Computed values

formula  symmetry  case  functional  remark  result
hydroxylated monoclinic HfO2(-111), with 2.3 terminal OH and 2.3 bridging OH per nm²  -  C atom (bonded to 3 H and C; one of 8 alike) of intact adsorbed Hf(OiPr)4, coverage 0.57 per nm²  r2SCAN+rVV10  -  carbon–hydrogen bond length 1.09 angstrom; C–C bond length 1.52 angstrom; z − z(top heavy atom of the adsorbate-free surface) 1.9 angstrom
Mo2C  Pbcn, no. 60  one B atom captured by the Mo monovacancy, B with 1 C and 4 Mo neighbors  DFT-r2SCAN  -  d_min(B-C) 1.74 angstrom; d_min(B-Mo) 2.15 angstrom; d(B–V_Mo) with the vacancy at the nearest ideal Mo site 1.61 angstrom
bare α-Al2O3(0001) slab  -  gain peak (mostly the C-H stretch of CH3 bonded to N; the higher in wavenumber of 2 such) in the infrared difference spectrum (after less before, reacting groups only, field normal to the surface, 20 cm-1 line width) of the step SiMe2(NMe2)2 → SiMe2(NMe2)* + NMe2*, cell area 1.4 nm²  r2SCAN+rVV10  not checked against measurements; other bonds also changed, which the equation doesn't show; the product may have lower forms  IR intensity gained per cell (single-line equivalent at equal height) 9.2 km/mol
(101) face of α-cristobalite SiO2 carrying 4.9 NH2 per nm²  -  etch step (*O)2SiF2 + HF(g) + NH3(g) → (*O)SiF3 + *OH + NH3(g) (HF breaking the Si-O back bond, with NH3 as the proton's relay; once the site has reacted with 1 HF), 1.63 nm² surface cell  r2SCAN+rVV10  the surface is metastable, as it has a lower form  calculated Eg of the thin slab before reaction, surface states included 5.37 eV